[r2SCAN ΔSCF on r2SCAN+rVV10 geometries] bare Ge(100), with buckled dimers (p(2×2)), C atom (bonded to H and 2 O) of intact adsorbed HCOOH, coverage 0.78 per nm² (remark: less sure, as electrons probably drifted into a level that the hole pulls down): C 1s XPS binding energy referred to the vacuum level of the surface before adsorption and calibrated to a single measured peak = 293.28 eV
[RPBE//rev-vdW-DF2] the reaction CH2N* → CH2* + N* on Ru(10-11) (remark: not checked against measurements): reaction energy relative to isolated adsorbed species, without coadsorbate interactions = -0.40 eV
[ωB97M-V/SMD//B3LYP-D4] the first transition state in the aqueous cleavage of the B-O bond of B(OH)2-OSi(OH)3 (a cluster model of borosilicate glass) by HO2⁻ (keeping its O-O bond), 3 further explicit waters, etchant at 1 mol/L, associative path; at this point: B-O forms: Wiberg bond index (WBI) for the B-O bond to the departing group = 0.91, q_IAO(central B) = 0.90 e, IAO atomic charge on the departing O atom = -0.89 e, B-O Wiberg bond order (forming bond) = 0.18
[optB88-vdW//r2SCAN+rVV10] amorphous Ta₂O₅ film surface with an areal OH density of 4.7/nm², reaction O-H* + Ru(acac)3 → O-Ru(acac)2* + Hacac (Ru(acac)3 = tris(acetylacetonato)ruthenium), cell footprint 1.27 nm² (remark: not checked against measurements; one patch of a glass that a learned potential made; the slab has a lower form): ΔE_rxn (separated reactants → adsorbed products) = -1.74 eV, reaction energy to the fully separated products, referenced to the separated reactants = 0.10 eV, desorption energy of the gaseous by-product = 1.84 eV
[HISS] interstitial H in amorphous In2O3, 180-atom sample no. 7, Fermi level at the conduction band minimum, against ½H2 (remark: a learned potential made the glass; not checked against measurements; corrected for the glass's own relaxation): minimum formation energy among the sites for charge +1 = -0.55 eV
[ωB97M-V/SMD//B3LYP-D4] intermediate that forms as HF cleaves the Si–N bond of an aqueous Si(OH)₃-N(CH₃)₂ cluster representing SiCN, 3 further explicit waters, etchant at 1 mol/L, associative path; at this point: adduct: Wiberg bond index (WBI) for the Si-N bond to the departing group = 0.42, q_IAO(central Si) = 1.90 e, IAO atomic charge on the departing N atom = -0.48 e, Wiberg bond index of the newly formed Si–F bond = 0.51
[PBEsol + dilute-defect thermodynamics] Ni₂Al₃ in P3̄m1, Al monovacancy (V_Al), crystallographic position 2d, occupied by Al in the ideal crystal (remark: not checked against measurements): low-T effective defect formation energy, E_f^eff, for the on-stoichiometry crystal = 2.91 eV
[r2SCAN+rVV10] Ta(NMe2)5 adsorbed on β-Si3N4(0001) with 6.0 OH and 6.0 NH per nm², undissociated, 0.67 molecules/nm² (remark: the surface is metastable, as it has a lower form; at best metastable, as a reacted form is lower in r2SCAN+rVV10): Q_Bader(adsorbate), net = 0.13 e, adsorption-induced change in vacuum level, ΔE_vac = -1.14 eV
[LAK on r2SCAN geometries] a-InGaZnO₄ at a low density of 5.53 g/cm³, O atom (bonded to 1 In, 1 Ga and 1 Zn; 3.84 Å from the defect) at an O vacancy holding two H (charge +2; as one H on metal and a hydroxyl; the missing O was bonded to 1 In, 1 Ga and 1 Zn; nearest metals Zn at 1.9 Å, In at 2.1 Å, Ga at 2.7 Å, Zn at 3.4 Å and Zn at 3.4 Å) (remark: such values missed their lab check; a learned potential made the glass; the sign means little, as η is near 1): ¹⁷O quadrupole coupling constant (C_Q) = 4.28 MHz
[ωB97M-V/SMD//B3LYP-D4] the second transition state in the aqueous cleavage of the B-O bond of B(OH)2-OSi(OH)3 (a cluster model of borosilicate glass) by two HF, 3 further explicit waters, etchant at 1 mol/L, its parts already together, associative path; at this point: H transfer: Wiberg bond index (WBI) for the B-O bond to the departing group = 0.69, q_IAO(central B) = 0.95 e, IAO atomic charge on the departing O atom = -0.88 e
[ωB97X-D3(BJ)] gaseous Pd(OH)2⁻, doublet, anion of: dihydroxopalladium: Hirshfeld atomic charge of Pd = 0.14 e, partial charge per OH ligand by Hirshfeld partitioning = -0.57 e, Hirshfeld atomic spin population of palladium = 0.79, sum of the O and H Hirshfeld spin populations in each hydroxo ligand = 0.10
[r2SCAN + one-dimensional multiphonon theory with HSE06 coupling] monoclinic HfO2 in P21/c, interstitial B, net spin 0 μB at charge +3 and 1 μB at charge +2, in a metastable form at charge +2 (remark: one charge is never the lowest (negative U); from an extrapolated curve; near or past the s-wave limit, so it only shows fast capture; such values missed their lab check badly, and real capture can be far faster): σn (direct multiphonon, 300 K, q = +3) = 1.7e-13 cm²
[HSE06 on r2SCAN+rVV10 geometries] Pbcn-phase HfO₂ with Al substituting 6.25% of the cations, compensated by O vacancies at 1.56% of O sites, polar-phase (111) in-plane lattice, ε∥ = +1%, this phase in its lowest-energy epitaxial orientation, single quasirandom Hf₃₀Al₂O₆₃ supercell (remark: not checked against measurements): theoretical VBM–CBM gap (counting any defect levels) = 5.7 eV
[GGA-PBEsol] LiZnGe in P6̄m2, r2SCAN-relaxed structure: average Fermi velocity = 8.27 ×10⁵ m/s
[HSE] Si-site C complexed with H in the vicinity of the interface between SiO₂ and basal-plane 4H-SiC, 0.8 Å from the SiO₂/4H-SiC(0001) Si-face interface (interface 1), on the 4H-SiC side (remark: one site in one model; a metastable level; the passivant doesn't stay bonded at the defect; includes a wider rearrangement of the stack; its depth differs with its charge; this method missed its lab check): (+3/+2) charge transition level above the VBM of 4H-SiC = 0.83 eV
[rev-vdW-DF2] the reaction Al(CH3CH(CH2)CH3)F2* → AlF2* + CH3CH(CH2)CH3* on Al-terminated Al3Ti(110) (remark: this method missed its lab check; an earlier saddle may be higher; no saddle was found on the path; the top lies below the separated reactants or products): E_max(proposed path) − E(adsorbed reactant) = 0.50 eV, E_max of the proposed path vs. gas-phase reactant = -1.49 eV
[transition-state theory on HSE06-D3(BJ)//r2SCAN+rVV10] amorphous SiO₂ film surface with an areal OH density of 4.1/nm², reaction O-H* + Hf(NMe2)4 → O-Hf(NMe2)3* + HNMe2 (Hf(NMe2)4 = tetrakis(dimethylamido)hafnium) at a full inhibitor layer of butyltrihydroxysilane (bound by Si(nBu)(OH)3 + H* → SiC4H11O2* + H2O; 2.8 per nm²), less one molecule per cell,, lateral cell area 1.45 nm², under 10 Pa of gas (remark: not checked against measurements; one patch of a glass that a learned potential made; the slab has a lower form; with estimated vibrations): Arrhenius activation energy for product desorption into the gas phase at 250 °C = 0.51 eV, decadic logarithm of the rate constant for release of the gaseous product from the surface in s⁻¹ at 250 °C = 11.9
[HSE06 on r2SCAN geometries] amorphous In-Ga-Zn-O (In:Ga:Zn = 1:1:2), Zn atom (bonded to 5 O; 3.60 Å from the defect) at an O vacancy (charge 0; the missing O was bonded to 2 In and 2 Zn; nearest metals Zn at 1.7 Å, In at 1.7 Å, In at 2.3 Å, Zn at 3.0 Å and Ga at 3.5 Å) (remark: such values missed their lab check; a learned potential made the glass; the structure isn't a minimum in HSE06): C_Q(⁶⁷Zn) = 9.8 MHz
[harmonic transition-state theory on r2SCAN+rVV10//rev-vdW-DF2] COH(ads) → CO(ads) + H(ads) on the Mo(111) surface (remark: the same calculation in rev-vdW-DF2 missed its lab check on barriers): log10 k_fwd (s⁻¹) at 200 °C = 10.5, log10 k_fwd (s⁻¹) at 300 °C = 11.0, log10 k_fwd (s⁻¹) at 400 °C = 11.3, log10(k_rev/s⁻¹) at 300 °C, per site at unit coverages = 0.6
[r²SCAN] N-decorated O vacancy near the interface of amorphous SiO₂ on amorphous InGaZnO₄ (interface model 2), 1.2 Å deep in a-InGaZnO₄, measured from interface 1 (remark: one site in one model; one charge is only metastable; the glass itself may hold the carrier; the same calculation in HSE06 missed its lab check): Fermi level above the amorphous InGaZnO₄ VBM at which charge states 0 and -1 have equal formation energy = 2.01 eV
[rev-vdW-DF2] CH₂C(CH)CH₂ on N-terminated ε-TaN(101̄1): adsorbate net charge from Bader charge analysis = -1.27 e, adsorption-induced work function change at a coverage of one adsorbate per 1.12 nm² = 0.02 eV, highest harmonic wavenumber of the adsorbate = 3099 1/cm
[transition-state theory on ωB97M-V//PBE0-D3(BJ)] gas-phase reaction PH2(OiPr) → PH2(OH) + propene (remark: not checked against measurements): log10 of the high-pressure-limit unimolecular rate constant k∞ in s⁻¹ at 200 °C = -13.5, log10 of the high-pressure-limit unimolecular rate constant k∞ in s⁻¹ at 300 °C = -8.7, log10 of the high-pressure-limit unimolecular rate constant k∞ in s⁻¹ at 400 °C = -5.3
[r2SCAN+rVV10//rev-vdW-DF2] SiH₂F₂(a) → SiHF₂(a) + H(a) step on the C49-TiSi₂(021) slab terminated by Si (bulk cell with a < c < b) (remark: not checked against measurements): reaction energy relative to isolated adsorbed species, without coadsorbate interactions = -1.06 eV
[DD-PBE0 on HSE06 geometries] diamond cubic silicon, Zr in an interstitial position (Zrᵢ), charge +1, spin 3/2, about Td symmetry, nucleus: Si with 4 Si at 2.34 to 2.47 Å and 1 Zr at 2.81 Å, 2.81 Å from the atom with the most spin, mean of 6 alike (remark: the isotropic part lacks core polarization): isotropic hyperfine constant a(²⁹Si) = 0.24 MHz, ²⁹Si anisotropic HFCC A_aniso (A∥ = A_iso + 2A_aniso) = -3.92 MHz